polar orthorhombic (Pca21) HfO2 with C on 3.12% of the cation sites, stress-free, one quasi-random Hf31CO64 cell, single domain, axis 1 the long one and 3 along the polarization as counted from fluorite by GGA-PBEsol (remark: not checked against measurements) → piezoelectric coefficient e33 -1.02 C/m2, piezoelectric coefficient e31 -1.40 C/m2, piezoelectric coefficient e32 -1.25 C/m2, piezoelectric coefficient e15 -0.22 C/m2, piezoelectric coefficient e24 0.56 C/m2